Computed values

| Formula | Space group | Case | Theory | Remark | Result |
|---|---|---|---|---|---|
| SiGe (F-43m) at a substitutional In doping level of 7.3×10²⁰ cm⁻³ (Si-site dopant fraction x = 3.12%) | - | atomically ordered alloy, neutral dopants on a regular lattice, r2SCAN cell of the dopant-free crystal, SOC off | r2SCAN | not checked against measurements | E_V − E_F 0.272 eV; ε_c − ε_F 0.932 eV |
| gaseous IrClBr3⁺ | - | singlet, cation of: tribromochloroiridium | r²SCAN-D4//ωB97X-D3(BJ) | - | singlet-to-triplet electronic energy change 0.42 eV |
| the reaction NbH(Cp)* → NbH* + (Cp)* on Si-terminated NbSi2(10-12) | - | - | harmonic transition-state theory on r²SCAN+rVV10//rev-vdW-DF2 | the same calculation in rev-vdW-DF2 missed its lab check on barriers; no saddle, and the path may rise further | log10 k_fwd (s⁻¹) at 200 °C -15.6; log10 k_fwd (s⁻¹) at 300 °C -10.7; log10 k_fwd (s⁻¹) at 400 °C -7.3 |
| polar o-phase (Pca21) Hf₀.₂₅Zr₀.₇₅O₂ containing uncompensated O vacancies at a site concentration of 4.69% | - | unstressed, one Zr₂₄Hf₈O₆₁ special quasi-random structure, single-domain, long axis labelled 1, positive 3 along the polarization relative to the fluorite parent phase | r²SCAN+rVV10 | not checked against measurements | elastic tensor component C44 89 GPa; elastic tensor component C55 92 GPa; elastic tensor component C66 130 GPa |
| amorphous SiO₂ with 4.1 OH per 100 Å² of surface | - | reaction O-H* + Mo(C6H6)2 → O-Mo(C6H6)(C6H6·H)* at a full inhibitor layer of (dimethylamino)trimethylsilane (bound by SiMe3(NMe2) + H* → SiC3H9* + C2H7N; 2.8 per nm²), 1.45 nm² supercell, gas pressure 10 Pa | transition-state theory on optB88-vdW//r²SCAN+rVV10 | not checked against measurements; a spectator ligand has slipped on or left its metal; a structure isn't fully relaxed; one patch of a glass that a learned potential made; the slab has a lower form; with estimated vibrations | log10(forward TOF / s⁻¹) at 250 °C, without the back reaction -24.9 |
| diamond cubic Si | Fd-3m | Zn on Si's site next to a vacancy of Si, charge -2, spin 1, about C3v symmetry, nucleus: Zn with 3 Si at 2.38 Å, part of the defect, 3.58 Å from the atom with the most spin | HSE06 | the isotropic part lacks core polarization | ⁶⁷Zn isotropic hyperfine interaction A_iso -6.48 MHz; ⁶⁷Zn dipolar hyperfine coupling T (A∥ = a_iso + 2T) -0.52 MHz |
| cyclo[C(CH₂CH₃)(SiH₃)CHCHCHCH]* on Si-terminated CoSi₂(111) | - | - | r²SCAN+rVV10//rev-vdW-DF2 | the same calculation in rev-vdW-DF2 missed its lab check on binding energies | Gibbs adsorption energy within the harmonic approximation at 200 °C and 10 Pa 0.68 eV; Gibbs adsorption energy within the harmonic approximation at 300 °C and 10 Pa 0.94 eV; Gibbs adsorption energy within the harmonic approximation at 400 °C and 10 Pa 1.19 eV |
| bare Mo(110) surface | - | reaction MoOCl4 → MoOCl3* + Cl* at a full inhibitor layer of bis(dimethylamino)dimethylsilane (bound by SiMe2(NMe2)2 → SiC6H17N2* + ½ H2; 2.0 per nm²), less one molecule per cell,, 1.54 nm² supercell, gas pressure 10 Pa | transition-state theory on rev-vdW-DF2//r²SCAN+rVV10 | not checked against measurements; other bonds change too; with estimated vibrations | log10 of net reaction events per site per second at 250 °C, disregarding competing reactions 4.2; log10 of net reaction events per site per second at 400 °C, disregarding competing reactions 4.1; log10 of net reaction events per site per second at 550 °C, disregarding competing reactions 4.0 |
| antipolar orthorhombic (Pbca) Hf0.5Zr0.5O2 with Mg on 3.12% of the cation sites and compensating vacancies on 1.56% of the O sites | - | clamped to the polar phase's (001) plane at 0% biaxial strain, in its own lowest orientation, one quasi-random Zr16Hf15MgO63 cell | HSE06 on r²SCAN+rVV10 geometries | not checked against measurements | offset of the highest occupied level from that of the polar Pca2_1 film, aligned at the anions -0.10 eV; conduction-band-minimum shift from the polar Pca21 film's value, anion-aligned 0.06 eV |
| molecular O₂ trapped interstitially in an amorphous In/Ga/Zn oxide, In:Ga:Zn = 4:1:1 | - | at a void-edge site hosting molecular O₂ (S = 1) at q = 0, neither O coordinated to a metal | HSE06 (relaxed in HSE06) | a learned potential made the glass; not checked against measurements, and a related check on crystals missed; one site in one model | transition level ε(2-/0) measured down from the CBM 0.57 eV; transition level ε(-/0) measured down from the CBM 0.44 eV; transition level ε(2-/-) measured down from the CBM 0.69 eV |
| an isolated pair of neutral Sc and Ir atoms | - | lowest electronic state found, head-on collision, by centre-of-mass energy | scalar-relativistic ωB97M-V | not checked against measurements; lacks spin-orbit coupling, which matters here | turning-point distance for a collision energy of 1 eV 1.597 Å; turning-point distance for a collision energy of 3 eV 1.547 Å; turning-point distance for a collision energy of 10 eV 1.436 Å; turning-point distance for a collision energy of 30 eV 1.277 Å; turning-point distance for a collision energy of 100 eV 1.057 Å |
| SiF₂I₂(a) → SiFI₂(a) + F(a) on NiSi(111)-Ni/Si | - | - | RPBE//rev-vdW-DF2 | only an estimate, as no saddle converged; the reactant is unbound in this method, so this means little | E_a from the adsorbed reactant 1.22 eV |
| diamond-cubic germanium | - | substitutional tantalum atom, most stable configuration of each charge state | r2SCAN | - | relaxation volume ΔV_rel of the -1 charge state, Fermi energy at the valence band edge 9.7 Å^3; relaxation volume ΔV_rel of the -1 charge state, Fermi energy at the conduction band edge 2.3 Å^3; dΔE_f/dε for (001) in-plane biaxial strain (positive in tension), q = -1, ε_F = 0 at the VBM -57 meV/%; dE_f/dε (uniaxial stress ∥ [110], tensile ε > 0, q = -1, E_F = E_VBM) -28 meV/% |
| amorphous Si₃N₄ with NH₂ and NH surface densities of 4.3 and 4.3 nm⁻² | - | etch step (*N)2(*NH)SiF + H2O(g) → (*N)(*NH)SiF(OH) + *NH (H2O breaking the Si-N back bond (to *N)), site: Si, initial bonds: F 1.61 Å, N 1.70 Å, N 1.78 Å, N 1.82 Å, bond broken: 1.82 Å, cell area: 1.16 nm² | r²SCAN+rVV10 | not checked against measurements; its edge-sharing tetrahedra may be unusually reactive; one patch of a glass that a learned potential made; one site of one small amorphous model; the surface is metastable, as it has a lower form | product energy minus the sum of the isolated reactant energies -2.04 eV |
| isolated Li atom on substrate-free 1T-PtS₂ single layer with a cross-layer S vacancy pair on nearest-neighbour top and bottom sites | - | - | rev-vdW-DF2 on r²SCAN+rVV10 geometries | not checked against measurements; the empty opening is metastable | cross-layer diffusion barrier starting at the landing site 1.48 eV |
| w-GaN:In with In at 16.7% of cation sites | - | (0001) thin film under -2% biaxial strain, one quasirandom Ga₄₀In₈N₄₈ supercell | r²SCAN+rVV10 | not checked against measurements | ε_11^S (static, ⊥ c) 9.59; ε_33^S (static) 10.92 |
| ZrO₂ in the monoclinic P21/c phase, Al substituting on 3.12% of cation sites and F on 1.56% of anion sites | - | fully relaxed, single Zr₃₁AlO₆₃F SQS | r²SCAN+rVV10 | - | β 99.1 °; volume per cation 35.01 Å^3 |
| adsorption structure of SiCl₄ on bare, non-hydroxylated m-HfO₂(1̄11) | - | intact molecule, surface coverage 0.76 nm^-2 | RPBE-D3//r²SCAN+rVV10 | not checked against measurements; at best metastable, as a reacted form is lower in r2SCAN+rVV10 | adsorption energy (negative if bound) -1.17 eV |
| zinc blende AlN with Sc on 41.7% of the cation sites | - | stress-free, one quasi-random Al28Sc20N48 cell | HSE06 on r²SCAN+rVV10 geometries | not checked against measurements | ΔE relative to wurtzite 56.4 meV per formula unit |
| borophosphosilicate glass with three B and two P to 14 Si (modelled as Si28B6P4O75) | - | reaction B-O + HF → B-F + H-O of one molecule with one B-O bond, at one 1.36 Å bond picked for a low transition state, with the attacked B bonded to 3 O, and the leaving O to 1 B and 1 Si at an angle of 139° to the bond, in the product | r²SCAN+rVV10 | the glass is a bond-switching model; the attacked bond doesn't fully break | Bader effective charge of the B being attacked 2.46 e; Bader charge on the leaving O atom -1.47 e; Bader effective charge of the F atom originating from the molecule -0.87 e; net Bader charge on the transferring H 0.67 e |
| In–Pb pair (neutral atoms, isolated) | - | vs. E_cm, classical scattering on the repulsive part of V(r), lowest state found | scalar-relativistic LDA | not checked against measurements | cross section for momentum transfer at an energy of 100 eV 5.82 Å²; cross section for momentum transfer at an energy of 300 eV 3.88 Å²; cross section for momentum transfer at an energy of 1000 eV 2.25 Å²; cross section for momentum transfer at an energy of 3000 eV 1.26 Å² |
| amorphous In-Zn mixed oxide with a molar In-to-Zn ratio of 1:5 | - | Zn atom (bonded to 5 O; 2.34 Å from the defect) at interstitial H (charge -1; as a hydroxyl; nearest metals Zn at 2.3 Å, Zn at 2.3 Å, In at 2.5 Å, Zn at 2.6 Å and Zn at 2.6 Å) | LAK on r²SCAN geometries | such values missed their lab check; a learned potential made the glass; it may ionize in a larger cell; metals trap two of the electrons, and in HSE06 such forms are almost never as stable as charge +1; includes a lasting rearrangement of the glass | electric quadrupole interaction constant C_Q(⁶⁷Zn) 15.8 MHz |
| gas-phase dissociation ZnH(SMe)⁺ → Zn(SMe)⁺ + H | - | - | ωB97M-V//ωB97X-D3(BJ) | not checked against measurements | dissociation energy at 0 K 2.36 eV |
| hydroxylated monoclinic ZrO₂(1̄11) with 4.5 bridging OH nm⁻² | - | reaction O-H* + Ru(dmpd)2 → O-Ru(dmpd)* + Hdmpd (Ru(dmpd)2 = bis(2,4-dimethylpentadienyl)ruthenium), surface cell area 1.33 nm² | HSE06-D3(BJ)//r²SCAN+rVV10 | r2SCAN+rVV10 missed its lab check on barriers | surface reaction barrier starting from the adsorbed state 1.53 eV; ΔE_TS (vs. separated reactants) 0.22 eV |